First-principles data

formula; symmetry; system; method; surface energy γ [J m⁻²]
InSb-I; -; (110) face, 7.0 Å thick layer; PET-OMat-S (machine-learned potential); 0.36
ordered Mg0.75Zn0.25O; P3m1; (11-20) face, 6.4 Å thick layer; rigid-ion Morse (force field); 1.25